DFT results

We ran r2SCAN molecular dynamics on the recoil ejection of H from the surface of rearranged form of amorphous HfO2 with F, then modified (added HF: 5.0 per nm²) (kick along the outward normal to the H atom, which has 1 H-F bond to the surface and lies 2.36 Å below the highest atom, 1.19 nm² cell at 0 K, one trajectory after a recoil of 6.498 eV) (remark: a learned potential made the glass) and found that its peak magnitude of the restoring force acting on the H recoil is 4.80 eV/Å, its height of the H atom above its initial position when the force peaks is 0.98 angstrom, its ejection angle from the surface normal as the H clears the surface is 38 °, its kinetic energy of H parallel to the surface at the moment of escape is 0.09 eV, its lattice kinetic energy as the departing H atom clears the slab is 0.69 eV and its max atomic displacement (slab atoms, at the time of H escape) is 0.25 angstrom. When the recoil ejection of H from the surface of HCl/Si(100) at a coverage of 0.8 HCl per nm² (starting from the clean p(2×2) buckled-dimer surface) (kick along the outward normal to the H atom, which has 1 H-Si bond to the surface and lies 0.49 Å below the highest atom, 1.18 nm² cell at 0 K, one trajectory after a recoil of 3.683 eV) is calculated with r2SCAN molecular dynamics, the peak magnitude of the restoring force acting on the H recoil is 2.93 eV/Å, the height of the H atom above its initial position when the force peaks is 0.53 angstrom, the ejection angle from the surface normal as the H clears the surface is 27 °, the kinetic energy of H parallel to the surface at the moment of escape is 0.05 eV, the lattice kinetic energy as the departing H atom clears the slab is 0.03 eV and the max atomic displacement (slab atoms, at the time of H escape) is 0.07 angstrom.